First-principles data

| formula | symmetry | theory | remark | electron band mass [m_e] |
|---|---|---|---|---|
| SrY2Te4 | P2/m | GAM | - | 0.44 |
| Rb4SeTe | #123 | mBJ | - | 0.43 |
| Mg2Ge3S3Se2 | #166 | optB88-vdW | doubtful | 0.21 |
| AgPbInS3 | #8 | HISS+SOC | - | 0.57 |
| SnPb5S2Te4 | #8 | TASK | - | 0.26 |
| MgCuAgSiSe4 | I-4 | LDA | - | 0.09 |
| K2ThI2Br4 | C2/m | HSE06+D3(BJ) | - | 1.29 |
| CaMg2CdO4 | Cmmm | HSE06 | - | 0.31 |
| BeZn3TeS3 | #160 | r2SCAN+D4 | - | 0.28 |
| ZnBAlS4 | #82 | PBEsol | - | 0.80 |
| Sr2Ca4TeS5 | #5 | rev-vdW-DF2 | doubtful | 0.41 |
| LuAgF4 | #123 | LDA | - | 0.50 |
| Cs2HfBrI5 | I4mm | r2SCAN | doubtful | 1.17 |
| Mg2Mn5STe6 | #160 | r2SCAN | not the ground state; doubtful | 3.36 |
| Sr4CdHgAs4 | #8 | AM05 | doubtful: the gap is so narrow that the bands may be inverted | 0.06 |
| Sr3Ti2SnO9 | #164 | PBEsol | - | 1.16 |
| BeGePAs | I212121 | r2SCAN | - | 0.33 |
| SrPtTeO6 | P312 | vdW-DF3-opt1 | - | 0.73 |
| CsKS | R-3m | r2SCAN | - | 0.37 |
| Hg2SnGeP4 | I-4 | LAK | - | 0.05 |
| Al2InB2As5 | #8 | r2SCAN | - | 0.31 |
| BaCaZnSe3 | #63 | PBEsol | - | 0.42 |
| BeMg3O4 | I-42m | MS-PBEl | - | 0.37 |
| HgCd3SeTe3 | #156 | r2SCAN | - | 0.05 |